DFT results

Within HSE06+D3, C28H12F4N4O2S2 in P-1 (remark: doubtful) is found to have a direction-averaged hole mass m_h (harmonic mean) of 2.334 m_0.
hexagonal beta-CCuNS (strained +2.25% in shear between [0001] and [11-20]) was studied in DFT-PBEsol, where its direction-averaged hole mass m_h (harmonic mean) equals 0.719 m_0, its strain energy per atom equals 0.231 meV atom⁻¹ and its shear stress equals 0.203 GPa.